DFT results

- CeTe in Fm-3m: GGA-PBEsol enthalpy of formation -1.3 eV atom⁻¹; vs experimental value: formation enthalpy = -336 kJ/mol, or -1.74 eV/atom (calorimetry)